DFT results

D023 TiAl3 was studied in r²SCAN, where its critical temperature Tc (Coulomb pseudopotential μ* = 0.10) equals 0.00 K and its critical temperature Tc (Coulomb pseudopotential μ* = 0.16) equals 0.00 K.
Ag (Fm-3m) was studied in r²SCAN, where its critical temperature Tc (Coulomb pseudopotential μ* = 0.10) equals 0.00 K and its critical temperature Tc (Coulomb pseudopotential μ* = 0.16) equals 0.00 K.